Computed values

B2GP-PLYP-D3(BJ)//ωB97X-D3(BJ) predicts that the gas-phase ion-pair formation e⁻ + GaH3(PMe3) → GaH2(PMe3)⁺ + H⁻ + e⁻ (remark: not checked against measurements) has a thermochemical threshold at 0 K of 8.05 eV. DFT (r2SCAN) predicts that Ti on Zr's site next to interstitial O in monoclinic ZrO2 (space group P21/c) (charge +2, C1 symmetry, local vibrational mode: the only one) has a fraction of the mode's kinetic energy localized on the defect's O atom of 0.49, a normalised kinetic energy distribution (KED) weight in the mode for a neighbouring O atom 1.45 Å away from the defect's O of 0.28 and a normalised kinetic energy distribution (KED) weight in the mode for a neighbouring O atom 1.48 Å away from the defect's O of 0.20. DFT (PBEsol) gives wurtzite ZnO alloyed with Mg at 16.7% of the cation sites ((0001) film, +3% biaxial strain, one Zn40Mg8O48 SQS, single-domain) (remark: not checked against measurements) an elastic tensor component C11 of 189 GPa, an elastic tensor component C12 of 104 GPa, an elastic tensor component C13 of 98 GPa, an elastic tensor component C33 of 140 GPa and an elastic tensor component C44 of 45 GPa. r2SCAN+rVV10 gives a Pca2_1 HfO2 (101) slab in vacuum (8 cation layers) (polarization along c, fluorine substituted for oxygen 2:1 on both surfaces, 1 O replaced per surface per 36 Å² cell) (remark: not checked against measurements; it may have no barrier to the lower form; only metastable) an interlayer spacing between cation layers 7 and 8 (numbered from the positively polarized surface) of 1.671 Å. DFT (PBEsol) gives InP (space group F-43m, #216) ((110) equi-biaxial tensile straining with free Poisson relaxation perpendicular to the plane) a true stress averaged over the two in-plane directions at ε_biax = 12% of 10.6 GPa, a true stress averaged over the two in-plane directions at ε_biax = 14% of 11.2 GPa, a true stress averaged over the two in-plane directions at ε_biax = 16% of 11.5 GPa, a true stress averaged over the two in-plane directions at ε_biax = 18% of 11.6 GPa, a true stress averaged over the two in-plane directions at ε_biax = 20% of 11.4 GPa and a true stress averaged over the two in-plane directions at ε_biax = 22% of 11.1 GPa. hybrid DFT (HSE06) gives H interstitial near the amorphous Al2O3/amorphous InGaZnO4 interface (distance to interface 2 = 5.2 Å, in a-Al2O3, CN(O) = 1 at q = +1, CN(Al) = 3 at q = -1) (remark: one site in one model; its depth differs with its charge) a total spin moment in charge state -1 of 0.00 Bohr magnetons, a distance from the H atom to its nearest bonded neighbor, Al, in the -1 charge state of 1.696 Å and a Q(H) from IAO analysis, charge state -1 of -0.31 e. r2SCAN+rVV10 gives an unsupported 6-cation-layer slab model of the (11-20) surface of α-Al2O3 (corundum, R-3c) (bare slab, lateral cell dimensions optimized, areas based on the original cut, indices in the 4.8 × 4.8 × 13.0 Å basis) (remark: this method missed its lab check) an interlayer relaxation between cation layers 1 and 2 relative to the bulk (numbered from the surface, averaged over both faces) of -0.3 %, an interlayer relaxation between cation layers 2 and 3 relative to the bulk (numbered from the surface, averaged over both faces) of 0.6 % and an interlayer relaxation between cation layers 3 and 4 relative to the bulk (numbered from the surface, averaged over both faces) of 0.4 %. RPBE//rev-vdW-DF2 predicts that COOH adsorbed on Al-terminated RuAl(100) (remark: the same calculation in rev-vdW-DF2 missed its lab check) has an energy of formation from H2O(g), CH4(g) and H2(g) of 1.43 eV. DFT (r2SCAN) predicts that an In atom (bonded to 6 O; 2.64 Å from the defect) at interstitial H (charge -1; as H on metal; nearest metals In at 1.9 Å, In at 1.9 Å, In at 2.6 Å, In at 2.6 Å and In at 3.8 Å) in amorphous In2O3 (remark: not checked against measurements; a learned potential made the glass; usually not the lowest form at this charge; without the cell's charged background, about 0.2 eV higher per unit of positive charge; with the core hole its sign may differ) has an initial-state In 1s binding energy relative to the average for indium in the defect-free film of -0.31 eV and an initial-state contribution to the In 1s binding energy shift, referenced to the same atom with no defect present of 0.10 eV. r2SCAN+rVV10 gives the reaction Si-H* + SiMe3(OMe) → Si-SiMe3* + MeOH (ligand exchange on a hydrogen-ended surface) on Si(100)-(2×1), with one H on each dimer atom (1.18 nm² cell) (remark: not checked against measurements) an E_ads of the unreacted molecule (negative = bound) of -0.34 eV, an E(separated products) − E(separated reactants) of 0.67 eV, a ΔE_rxn from the separated reactants to the adsorbed products, prior to desorption of 0.39 eV and an energy needed to release the adsorbed product into the gas phase of 0.28 eV. ωB97X-D3(BJ) gives gaseous TaOBr2 (name: dibromooxotantalum) a mode 1 harmonic frequency (6 modes sorted low to high) of 43 cm-1, a mode 2 harmonic frequency (6 modes sorted low to high) of 67 cm-1, a mode 3 harmonic frequency (6 modes sorted low to high) of 191 cm-1, a mode 4 harmonic frequency (6 modes sorted low to high) of 255 cm-1, a mode 5 harmonic frequency (6 modes sorted low to high) of 320 cm-1 and a mode 6 harmonic frequency (6 modes sorted low to high) of 1042 cm-1. r2SCAN+rVV10//rev-vdW-DF2 gives CCHNC(a) → CHC(a) + CN(a), CoSi(100), Co/Si termination (remark: the same calculation in rev-vdW-DF2 missed its lab check; the slab's lower magnetic state isn't used) a forward barrier E_a,fwd, referenced to the adsorbed reactant of 1.01 eV. optB88-vdW//rev-vdW-DF2 predicts that the elementary step CH3CHC* → CH2CHC* + H* on β-Mo2N(001) (Mo/N termination) (remark: not checked against measurements; the program warned about an electronic state) has a surface reaction energy ΔE, each adsorbate in its own cell of -0.01 eV. scalar-relativistic r2SCAN gives the strontium–zirconium neutral-atom pair in isolation (pair energy minus the sum of the isolated-atom energies, lowest state found) (remark: not checked against measurements; r2SCAN's free Zr atom has a configuration that isn't the lowest in CCSD(T)) an energy relative to the separated atoms at R = 1.8 Å of 7.965 eV, an energy relative to the separated atoms at R = 2 Å of 3.447 eV, an energy relative to the separated atoms at R = 2.2 Å of 1.172 eV, an energy relative to the separated atoms at R = 2.4 Å of 0.081 eV and an energy relative to the separated atoms at R = 2.6 Å of -0.474 eV. HSE06 on r2SCAN geometries predicts that an O atom (neighbours Ga at 1.96 Å (which has 5 O), In at 2.07 Å (5 O), In at 2.08 Å (4 O); 3.39 Å from the defect) at an O vacancy (charge +1; the missing O was bonded to 2 In and 1 Ga; nearest metals In at 1.9 Å, In at 2.0 Å, Ga at 2.1 Å, Ga at 2.9 Å and In at 3.5 Å) in amorphous InGaZnO4 with a low mass density of 5.24 g cm⁻³ (remark: a learned potential made the glass; this form is never the stable one in HSE06) has a s-orbital spin population in the atom's PAW sphere of 0.008 electrons and a p-orbital spin population in the atom's PAW sphere of 0.055 electrons. hybrid DFT (HSE06) predicts that an N vacancy near the interface of SiO2 on the polar faces of GaN (5.9 Å into the GaN from interface 2, the N face, (000-1), of GaN against SiO2, total charge +2, reaction: H in the N vacancy → the vacancy + H on a nearby anion) (remark: one path at one site in one model; not checked against measurements) has an E_a,fwd of 2.25 eV, an E_a,rev of 1.37 eV and a ΔE_rxn of 0.89 eV.